Simulation summary

The Mg-Mg pair (MgSi–MgSi) in 4H-silicon carbide (4H polytype, charge 0, spin 2, on the hexagonal site of Si and the quasi-cubic site of Si, about C1 symmetry, nucleus: C with 2 Si at 1.81 to 1.82 Å and 2 Mg at 2.06 to 2.09 Å, with the most spin) was studied in HSE06 hybrid DFT (remark: a state with opposed spins is lower; the ground state is unsure), where its isotropic ¹³C hyperfine coupling a equals 12.2 MHz, its axial ¹³C hyperfine coupling b (A∥ = a + 2b) equals 12.3 MHz, its net spin on the atom (in its Voronoi cell) equals 0.668 electrons, its net s spin on the atom (in its PAW sphere) equals 0.019 electrons and its net p spin on the atom (in its PAW sphere) equals 0.361 electrons.